First-principles data

RaCu [P63/mmc]
functional: r2SCAN+rVV10
shear modulus: 7 GPa
Young's modulus: 18 GPa